Simulation summary

According to PBEsol, rhombohedral Zn₄SSeTe₂ (#160) has a formation energy from the elements of -0.52 eV atom⁻¹. At the HSE06 level, CrCu3TeSe3 (R3m) shows a formation energy from the elements of -0.28 eV atom⁻¹. At the vdW-DF level, hexagonal ScMnPb (#194) (remark: doubtful: it includes the strain energy of another functional's geometry) shows a formation energy from the elements of -0.02 eV atom⁻¹. At the HSE06 level, Ti3TaC2 (R-3m) shows a formation energy from the elements of -0.74 eV atom⁻¹. At the LDA level, cubic Zr₄CN₃ (#221) shows a formation energy from the elements of -1.92 eV atom⁻¹. According to HSE06, tetragonal ordered Ta₀.₅Nb₀.₅Pd (#123) (remark: doubtful: it includes the strain energy of another functional's geometry) has a formation energy from the elements of -0.37 eV atom⁻¹. According to SevenNet-0+D3(BJ) (machine-learned potential), rhombohedral LiAg₃TiSeS₃ (#160) has a formation energy from the elements of -0.64 eV atom⁻¹. According to PBEsol, orthorhombic W₂MoAl (#40) has a formation energy from the elements of -0.13 eV atom⁻¹. According to r²SCAN+D3(BJ), orthorhombic thiophosphoryl trifluoride (PSF₃) (#31) has a formation energy from the elements of -2.14 eV atom⁻¹. At the r2SCAN level, In4AsBi3 (Pmm2) shows a formation energy from the elements of -0.14 eV atom⁻¹. According to optB86b-vdW, orthorhombic Co₂MnNiB₂ (#42) (remark: doubtful: it includes the strain energy of another functional's geometry) has a formation energy from the elements of -0.26 eV atom⁻¹. According to MACE-MPA-0 (machine-learned potential), trigonal Pt₃ZrS₅Te₃ (#156) (remark: doubtful: it includes the strain energy of another functional's geometry) has a formation energy from the elements of -0.51 eV atom⁻¹. At the PBEsol level, monoclinic Mg₂As₂S₄BrCl (#8) shows a formation energy from the elements of -0.90 eV atom⁻¹. At the r²SCAN+rVV10 level, Cu6Zn2N (Fm-3m) shows a formation energy from the elements of 0.13 eV atom⁻¹. According to PET-OMat-S (machine-learned potential), tetragonal V₂Te (#139) has a formation energy from the elements of 0.10 eV atom⁻¹. According to rVV10, monoclinic InGaV₂O₈ (#12) (remark: doubtful: it includes the strain energy of another functional's geometry) has a formation energy from the elements of -2.21 eV atom⁻¹. At the PBEsol+D3(BJ)-ATM+SOC level, tetragonal NaAgPo (#129) shows a formation energy from the elements of -0.32 eV atom⁻¹. According to optPBE-vdW, monoclinic Cr₂AlGaS₆ (#8) has a formation energy from the elements of -0.94 eV atom⁻¹. According to LDA, triclinic Sc₈CoIr (#2) (remark: doubtful: it includes the strain energy of another functional's geometry) has a formation energy from the elements of -0.28 eV atom⁻¹. At the vdW-DF level, rhombohedral Ba₂CuZn (#160) shows a formation energy from the elements of -0.18 eV atom⁻¹. At the HSE06 level, orthorhombic Zr₄C₃N (#65) (remark: doubtful: it includes the strain energy of another functional's geometry) shows a formation energy from the elements of -1.27 eV atom⁻¹. According to HSE06, Ta3NbCN3 (Pm) (remark: doubtful: it includes the strain energy of another functional's geometry) has a formation energy from the elements of -1.05 eV atom⁻¹. At the PBEsol+D3(BJ) level, rhombohedral CuAgSn (#166) (remark: doubtful: it includes the strain energy of another functional's geometry) shows a formation energy from the elements of 0.09 eV atom⁻¹. According to PBEsol, SrAu2GaSn (I-4m2) has a formation energy from the elements of -0.56 eV atom⁻¹.